First-principles data

Task: estimate the RPBE//r2SCAN+rVV10 result for the etch step (*Ge)GeF3 + HF(g) → *GeH + GeF4(g) (HF breaking the last Ge-Ge back bond; once the site has reacted with 2 F2) on Ge(110), with one F on each top Ge atom (1.36 nm² cell) (remark: not checked against measurements).
Answer: adsorption energy E_ads before reaction (negative = exothermic) 0.02 eV